Calculated properties

NaAg2F3 (Pmmn) by r²SCAN → electron occupation of the 4d subshell per silver atom 9.9, VBM-referenced center of mass of the occupied Ag 4d partial DOS -1.54 eV, electron occupation of the 2p subshell per fluorine atom 5.7, VBM-referenced center of mass of the occupied F 2p partial DOS -3.67 eV
Sc2CrAlC (P4/mmm) by r²SCAN → electron occupation of the 2p subshell per carbon atom 3.5, C 2p-band center vs. E_F (occupied states) -3.19 eV
LaNi3Si2 (P6_3/mmc) by r²SCAN → electron occupation of the 5d subshell per lanthanum atom 2.3, La 5d-band center vs. E_F (occupied states) -2.30 eV, electron occupation of the 4f subshell per lanthanum atom 0.2, La 4f-band center vs. E_F (occupied states) -1.75 eV, electron occupation of the 3d subshell per nickel atom 8.9, Ni 3d-band center vs. E_F (occupied states) -2.17 eV
Sc5Mn2C7 (Cmmm) by r²SCAN → electron occupation of the 3d subshell per scandium atom 1.8, Sc 3d-band center vs. E_F (occupied states) -2.84 eV, electron occupation of the 3d subshell per manganese atom 5.6, Mn 3d-band center vs. E_F (occupied states) -2.73 eV, electron occupation of the 2p subshell per carbon atom 3.3, C 2p-band center vs. E_F (occupied states) -3.76 eV
Zr6CuSn2 (P-62m) by r²SCAN → electron occupation of the 5p subshell per tin atom 3.1, Sn 5p-band center vs. E_F (occupied states) -2.46 eV
AgZn4Ga (F-43m) by r²SCAN → electron occupation of the 4p subshell per gallium atom 3.0, Ga 4p-band center vs. E_F (occupied states) -3.81 eV
Fe3NiRh12 (P4/mmm) by r²SCAN → electron occupation of the 3d subshell per iron atom 6.4, Fe 3d-band center vs. E_F (occupied states) -3.66 eV, electron occupation of the 3d subshell per nickel atom 8.7, Ni 3d-band center vs. E_F (occupied states) -2.22 eV, electron occupation of the 4d subshell per rhodium atom 8.2, Rh 4d-band center vs. E_F (occupied states) -2.91 eV
Li2Mg2NiPtIn2 (P-4m2) by r²SCAN → electron occupation of the 5p subshell per indium atom 3.0, In 5p-band center vs. E_F (occupied states) -2.71 eV
CaPt5Sb2 (Immm) by r²SCAN → electron occupation of the 5d subshell per platinum atom 9.1, Pt 5d-band center vs. E_F (occupied states) -3.37 eV, electron occupation of the 5s subshell per antimony atom 1.6, Sb 5s-band center vs. E_F (occupied states) -10.59 eV, electron occupation of the 5p subshell per antimony atom 3.4, Sb 5p-band center vs. E_F (occupied states) -4.79 eV
Ni2SnTe3 (P-3m1) by r2SCAN+rVV10 → electron occupation of the 3d subshell per nickel atom 8.9, Ni 3d-band center vs. E_F (occupied states) -2.48 eV, electron occupation of the 5s subshell per tin atom 1.8, Sn 5s-band center vs. E_F (occupied states) -7.04 eV, electron occupation of the 5p subshell per tin atom 2.4, Sn 5p-band center vs. E_F (occupied states) -3.32 eV
Hf4CTe5 (C2/m) by r²SCAN → electron occupation of the 5d subshell per hafnium atom 2.9, electron occupation of the 2p subshell per carbon atom 3.4, C 2p-band center vs. E_F (occupied states) -3.63 eV, electron occupation of the 5s subshell per tellurium atom 1.8, Te 5s-band center vs. E_F (occupied states) -11.21 eV, electron occupation of the 5p subshell per tellurium atom 4.3
BaBi2Sb (P4/mmm) by r2SCAN+rVV10 → electron occupation of the 5s subshell per antimony atom 1.9, Sb 5s-band center vs. E_F (occupied states) -8.81 eV, electron occupation of the 5p subshell per antimony atom 3.6, Sb 5p-band center vs. E_F (occupied states) -2.21 eV
baddeleyite-type titanium dioxide by r²SCAN → electron occupation of the 3d subshell per titanium atom 1.9, VBM-referenced center of mass of the occupied Ti 3d partial DOS -3.44 eV, electron occupation of the 2p subshell per oxygen atom 4.9, VBM-referenced center of mass of the occupied O 2p partial DOS -2.79 eV
C14H16O4Se (C2/c) by r2SCAN+rVV10 → electron occupation of the 4p subshell per selenium atom 2.8, VBM-referenced center of mass of the occupied Se 4p partial DOS -4.34 eV
La2Al3Ge (R-3m) by r²SCAN → electron occupation of the 4s subshell per germanium atom 1.3, Ge 4s-band center vs. E_F (occupied states) -8.53 eV, electron occupation of the 4p subshell per germanium atom 2.8, Ge 4p-band center vs. E_F (occupied states) -3.06 eV
FrGaS2 (C2/c) by r2SCAN+rVV10 → electron occupation of the 4s subshell per gallium atom 0.9, VBM-referenced center of mass of the occupied Ga 4s partial DOS -6.80 eV, electron occupation of the 4p subshell per gallium atom 1.7, electron occupation of the 3p subshell per sulfur atom 4.8, VBM-referenced center of mass of the occupied S 3p partial DOS -1.46 eV
C14H13IN2PdS (P-1) by r2SCAN+rVV10 → electron occupation of the 2p subshell per carbon atom 2.8, VBM-referenced center of mass of the occupied C 2p partial DOS -4.91 eV, electron occupation of the 3p subshell per sulfur atom 3.8, VBM-referenced center of mass of the occupied S 3p partial DOS -3.73 eV, electron occupation of the 5p subshell per iodine atom 5.5, VBM-referenced center of mass of the occupied I 5p partial DOS -1.07 eV
holmium trihydride (HoH3) (P-3c1) by r²SCAN → electron occupation of the 5d subshell per holmium atom 2.0, Ho 5d-band center vs. E_F (occupied states) -3.88 eV, electron occupation of the 1s subshell per hydrogen atom 1.2, H 1s-band center vs. E_F (occupied states) -4.17 eV
Ba2GdAmO6 (Fm-3m) by r²SCAN → electron occupation of the 6d subshell per americium atom 1.5, VBM-referenced center of mass of the occupied Am 6d partial DOS -3.36 eV, electron occupation of the 5f subshell per americium atom 5.8, VBM-referenced center of mass of the occupied Am 5f partial DOS -1.20 eV, electron occupation of the 2p subshell per oxygen atom 4.9, VBM-referenced center of mass of the occupied O 2p partial DOS -2.40 eV
Ba2BiTe (Cmcm) by r2SCAN+rVV10 → electron occupation of the 5s subshell per tellurium atom 1.9, Te 5s-band center vs. E_F (occupied states) -10.96 eV, electron occupation of the 5p subshell per tellurium atom 5.4, Te 5p-band center vs. E_F (occupied states) -2.65 eV
Dy3Au3Sb4 (I-43d) by r²SCAN → electron occupation of the 5d subshell per dysprosium atom 2.1, VBM-referenced center of mass of the occupied Dy 5d partial DOS -2.63 eV, electron occupation of the 5d subshell per gold atom 9.6, VBM-referenced center of mass of the occupied Au 5d partial DOS -5.25 eV, electron occupation of the 5s subshell per antimony atom 1.6, VBM-referenced center of mass of the occupied Sb 5s partial DOS -9.23 eV
La6Ga2Al (Immm) by r²SCAN → electron occupation of the 4p subshell per gallium atom 2.1, Ga 4p-band center vs. E_F (occupied states) -1.22 eV, electron occupation of the 3p subshell per aluminum atom 2.2, Al 3p-band center vs. E_F (occupied states) -1.22 eV
Yb2Cu3(TeO3)4Cl4 (P-1) by r2SCAN+U+rVV10 → electron occupation of the 2p subshell per oxygen atom 5.0, VBM-referenced center of mass of the occupied O 2p partial DOS -2.93 eV
Sr2Ag2In3 (C2/m) by r²SCAN → electron occupation of the 4d subshell per silver atom 9.8, Ag 4d-band center vs. E_F (occupied states) -5.22 eV, electron occupation of the 5s subshell per indium atom 1.4, In 5s-band center vs. E_F (occupied states) -5.45 eV, electron occupation of the 5p subshell per indium atom 2.6, In 5p-band center vs. E_F (occupied states) -2.30 eV
TiWMn2 (P4/mmm) by r²SCAN → electron occupation of the 3d subshell per titanium atom 2.9, Ti 3d-band center vs. E_F (occupied states) -2.19 eV, electron occupation of the 5d subshell per tungsten atom 5.0, W 5d-band center vs. E_F (occupied states) -3.18 eV, electron occupation of the 3d subshell per manganese atom 6.0, Mn 3d-band center vs. E_F (occupied states) -1.93 eV
Mg2In8Bi (P4/mmm) by r²SCAN → electron occupation of the 5s subshell per indium atom 1.3, In 5s-band center vs. E_F (occupied states) -4.92 eV, electron occupation of the 5p subshell per indium atom 2.0, In 5p-band center vs. E_F (occupied states) -3.42 eV, electron occupation of the 6s subshell per bismuth atom 1.8, Bi 6s-band center vs. E_F (occupied states) -10.67 eV
C20H16N2 (P2_1) by r2SCAN+rVV10 → electron occupation of the 2p subshell per carbon atom 2.8, VBM-referenced center of mass of the occupied C 2p partial DOS -5.65 eV, electron occupation of the 1s subshell per hydrogen atom 0.7, VBM-referenced center of mass of the occupied H 1s partial DOS -6.83 eV, electron occupation of the 2p subshell per nitrogen atom 3.1, VBM-referenced center of mass of the occupied N 2p partial DOS -6.74 eV
InSnS2Br (P2_1/m) by r2SCAN+rVV10 → electron occupation of the 5s subshell per indium atom 0.9, VBM-referenced center of mass of the occupied In 5s partial DOS -6.30 eV, electron occupation of the 5p subshell per indium atom 1.5, electron occupation of the 5s subshell per tin atom 1.8, VBM-referenced center of mass of the occupied Sn 5s partial DOS -4.72 eV, electron occupation of the 5p subshell per tin atom 1.6
HfZr3 (Imm2) by r²SCAN → electron occupation of the 5d subshell per hafnium atom 3.0, Hf 5d-band center vs. E_F (occupied states) -1.61 eV, electron occupation of the 4d subshell per zirconium atom 3.1, Zr 4d-band center vs. E_F (occupied states) -1.61 eV
C16H15BrN2O2 (P2_1) by r2SCAN+rVV10 → electron occupation of the 2p subshell per carbon atom 2.8, VBM-referenced center of mass of the occupied C 2p partial DOS -5.18 eV, electron occupation of the 1s subshell per hydrogen atom 0.7, VBM-referenced center of mass of the occupied H 1s partial DOS -5.88 eV, electron occupation of the 2p subshell per oxygen atom 4.4, VBM-referenced center of mass of the occupied O 2p partial DOS -4.85 eV
Nb2VFe5B2 (P4/mbm) by r²SCAN → electron occupation of the 2p subshell per boron atom 2.7, B 2p-band center vs. E_F (occupied states) -4.24 eV
SrIrIn2Ga2 (Pmma) by r²SCAN → electron occupation of the 5d subshell per iridium atom 8.1, Ir 5d-band center vs. E_F (occupied states) -2.94 eV, electron occupation of the 5s subshell per indium atom 1.2, In 5s-band center vs. E_F (occupied states) -5.52 eV, electron occupation of the 5p subshell per indium atom 2.3, In 5p-band center vs. E_F (occupied states) -2.65 eV